First-principles data

- (001)-oriented TiO₂/ZrO₂ superlattice in the rutile structure, 1 and 1 cation planes in turn, stress-free, space group Cmc21, the ideal rutile cell's axes a ≤ b: r²SCAN+rVV10 (remark: not checked against measurements; the cell is polar, so this may be a frozen ferroelectric's response; undoped rutile TiO2 comes out much too soft) ionic polarization calculated from formal charges 22.5 μC/cm²
- perovskite SrTiO₃:Hf (1 Hf_Ti per 4 f.u.), film with 0% biaxial strain in the (111) plane, P1 symmetry, pseudocubic axes a, b, c from shortest to longest: r²SCAN+rVV10 (remark: not checked against measurements; for one orientation of the dopants; the cell is polar, so this may be a frozen ferroelectric's response; omits the quantum motion that keeps real SrTiO3 non-polar; includes local shifts around the defects) ionic polarization calculated from formal charges 10.7 μC/cm²